First-principles data

| Compound | System | Method | Shortest nonbonded distance from adsorbate H to surface H [Å] |
|---|---|---|---|
| HexSH adsorbed on diamond(100)-(2×1), with one H on each dimer atom | non-dissociative adsorption, θ = 0.99 nm⁻² | r2SCAN+rVV10 | 2.13 |